crystal	case	method	remark	stored defect energy after relaxation (11.9 eV PKA) [eV]
InGaAs2	As recoil, CuAu-ordered zinc blende lattice, site with 2 Ga and 2 In neighbours, 144-atom simulation cell at 0 K, recoil launched along [0.53 -1 -0.79], 57° from the nearest bond direction, its line passing 1.5 Å from the In atom 4.7 Å in front	r2SCAN molecular dynamics	not checked against measurements	6.18